DFT-r2SCAN predicts that tetragonal MoNZr (P4/nmm) has an elongation of the equilibrium crystal shape of 1, a Wulff shape flatness of 1.4, a relative area of the most exposed facet family in the Wulff construction of 54 %, an average surface energy γ_avg of the Wulff particle of 1.86 J/m², an E_form (5 nm NP) of -1.043 eV/atom and a Wulff shape sphericity Ψ of 0.81.
DFT-r2SCAN gives the (110) surface of Ca7PbTi8O24 (I-4m2) a surface energy of 1.13 J/m².